compound  space group  functional  remark  result
MnN2H6F2  C2/m  HSE06  -  computed energy gap 4.37 eV
In4NiNd  Cmcm  r2SCAN  metallic, and in good metals electrons carry most of the heat  Pugh's ratio B/G 2.11; speed of longitudinal sound waves 3.86 km/s; transverse wave speed cT 2.08 km/s; mean acoustic wave velocity 2.32 km/s; T_Debye 245 K; minimum lattice thermal conductivity 0.56 W m-1 K-1
Cr2TiB4  Immm  r2SCAN  -  ρ × λ (worst axis) 18.1 ×10⁻¹⁶ Ω m²
FeMoTi2  Pmma  r2SCAN  -  mean Bader charge on titanium atoms 1.13 e; mean Bader charge on molybdenum atoms -1.09 e; mean Bader charge on iron atoms -1.17 e